* YGaAlN3 (space group Imm2), +0.8% biaxial strain in the (001) plane: PBEsol maximum first-shell bond length around yttrium 2.334 Å, lattice strain Δd/d0 of the (001) planes -0.384 %
* YScAlN3 (space group C2/m, #12), at 6 GPa: PBE maximum first-shell bond length around yttrium 2.478 Å, relative change in volume ΔV/V0 -3.261 %
* Y3BiO4Se2 (space group Amm2, #38), -1% biaxial strain in the (010) plane: r2SCAN maximum first-shell bond length around yttrium 2.248 Å, lattice strain Δd/d0 of the (010) planes 0.543 %
* M'-YTaO4, +1% biaxial strain in the (010) plane: PBE maximum first-shell bond length around yttrium 2.570 Å, lattice strain Δd/d0 of the (010) planes -1.058 %